{"formula": "PtRu₈", "sg": "I4/mmm", "xc": "MACE-MPA-0 (machine-learned potential)", "atomic volume [Å3/atom]": 14.2}